Simulation summary

Zr4Ti3N7 (space group P-1), neutral Zr-on-Ti antisite (site 1 of 2), 28-atom host supercell; r2SCAN meta-GGA; mean density of states in a window of roughly ±0.4 eV centred on E_F: 0.367 states/eV per atom